First-principles data

We ran B3LYP-D4/C-PCM with no outer waters on the aqueous [RuO(C3H2O4)(H2O)3] complex (octahedral, triplet, ligand bound by 2 carboxyl O; ligand, in any protonation state: malonate) and found that its bond length from Ru to the ligand's carboxyl O is 2.005 Å, its bond length from Ru to oxo is 1.746 Å, its shortest bond length from Ru to water is 2.122 Å and its longest bond length from Ru to water is 2.230 Å.